Simulation summary

The reaction O-H* + HfCl4 → O-HfCl3* + HCl at a full inhibitor layer of (dimethylamino)dimethyl(octyl)silane (bound by SiMe2(nOct)(NMe2) + H* → SiC10H23* + C2H7N; 2.8 per nm²) on amorphous SiO2 with 4.1×10¹⁴ OH/cm² (1.45 nm² cell, gas at 10 Pa) was studied in transition-state theory on rev-vdW-DF2//r²SCAN+rVV10 (remark: not checked against measurements; one patch of a glass that a learned potential made; the slab has a lower form; with estimated vibrations), where its Arrhenius activation energy referenced to the adsorbed state at 250 °C equals 2.37 eV, its log10 of the forward rate constant from the adsorbed state (s⁻¹) at 250 °C equals -11.3, its log10 of the reverse rate constant in s⁻¹ at 250 °C equals 12.1 and its log10 of the probability of reaction per gas-surface collision at 250 °C equals -23.4. Within transition-state theory on r²SCAN+rVV10, the reaction C2H5* + H2 → C2H6 + H* at a full inhibitor layer of iodoethane (bound by EtI → C2H5* + I*; 1.7 per nm²) on clean TiN(100) (1.78 nm² cell, gas at 10 Pa) (remark: this method missed its lab check on layers' densities and losses) is found to have an Arrhenius activation energy referenced to the adsorbed state at 250 °C of 0.65 eV, a log10 of the pre-exponential factor for the reaction from the adsorbed state in s⁻¹ at 250 °C of 11.9, a log10 of the forward rate constant from the adsorbed state (s⁻¹) at 250 °C of 5.7, a log10 of the reverse rate constant in s⁻¹ at 250 °C of 3.3, an Arrhenius desorption energy E_des of the gaseous product, T = 250 °C of 0.46 eV and a log₁₀ of the Arrhenius prefactor for desorption of the gaseous reaction product, in s⁻¹, at 250 °C of 15.4.